{"formula": "amorphous SiO2 with 4.1 OH per nm²", "case": "butyl(dimethylamino)dimethylsilane adsorbed, 1.45 nm² cell", "xc": "r2SCAN+rVV10", "remark": "one patch of a glass that a learned potential made; the slab has a lower form", "shortest distance from the molecule's N to the surface's H [Å]": 1.46, "elongation of the molecule's most stretched Si-N bond on adsorption [%]": 4, "net Bader charge of the adsorbed molecule [e]": 0.16}
{"formula": "Si0.5Ge0.5(100), with OH on each dimer's Si and H on its Ge, on alternate sides of the row", "case": "aniline adsorbed, supercell area of 1.22 nm²", "xc": "r2SCAN+rVV10", "remark": "one random arrangement of the alloy", "shortest distance from the molecule's N to the surface's H [Å]": 1.92}